[vdW-DF2] tetrakis(dimethylamino)hafnium (TDMAH) on clean tungsten (110), intact molecule, surface coverage 0.88 nm^-2 (remark: at best metastable, as a reacted form is lower in r2SCAN+rVV10): shortest bond from adsorbate N to surface W = 2.43 Å